Computed values

Calculations on a C dopant on a B site in Cu₅Pd₅B₂ (space group F4̄3m, #216) (1 in 4) with DFT-r2SCAN yield a cell parameter a of 10.51 angstrom, an avg. dopant–NN distance (6 neighbors) of 2.142 angstrom and a lattice volume change on a per-atom basis of -0.170 %.

Calculations on a Mg dopant on a Bi site (site 1 of 2) in rhombohedral barium bismuthate (space group R3̄, #148) (25% Mg) with AM05 yield a calculated widest band gap in the vicinity of the Fermi level of 0.881 eV and a calculated E_LUMO − E_HOMO of 0.000 eV.

With HSE12, we obtain for a Si dopant on a Ge site (5-fold site) in NiCuLaGe₂ (space group Cmme, #67) (1 in 12) a DOS within ~0.4 eV of E_F of 0.288 states/eV per atom.

Calculations on the (001) GaAuBa surface (space group P2₁3, #198) (6.9 Å film) with r²SCAN+SOC yield a calculated energy gap of 0.0 eV.

Calculations on the (101) surface of BaLa4 (space group I4/mmm) (7.3 Å film) with HSEsol (remark: doubtful: it includes the strain energy of another functional's geometry) yield a surface formation energy of 0.7 J/m².

With DFT-HSE06, we obtain for a Zn dopant on a Cu site in HgCu₂GeSSe₃ (space group Cm, #8) (1 in 8) a calculated widest band gap in the vicinity of the Fermi level of 0.510 eV and a calculated E_LUMO − E_HOMO of 0.000 eV.

With MACE-MPA-0 (machine-learned potential), we obtain for a Fe dopant on a Pd site in Al₂Cu₂PdIrTi₂ (space group P4̄m2, #115) (1 in 4) an energy of substitution of 0.7 eV.

Calculations on P substituting for N (site 2 of 2) in Zr8Al4CN3 (space group P-3m1) (1 in 9) with DFT-HSE06 yield an energy of substitution of 1.8 eV.